Compound; Symmetry; System; Theory; Result
monoclinic YP5 (001); #11; film thickness 10.3 Å; DFT-LDA; electron work function 4.2 eV
hexagonal Hf3InN2; #194; -; r2SCAN meta-GGA; "a-axis length 3.200 Å; length of lattice vector c 20.27 Å"
monoclinic CoNiCu4 (010); #8; film thickness 6.1 Å; DFT (PBEsol); magnetization M 0.3 μB/atom
rhombohedral NaScIn2Cl6; #146; Br dopant on a Cl site (next to 1 Na and 1 Sc), on 1 of 18 sublattice sites; r2SCAN meta-GGA; substitutional energy 0.4 eV